Computed values

gaspéite (NiCO$_{3}$), without spin polarization by PBE -> energy relative to the ferromagnetic start 760.2 meV per Ni atom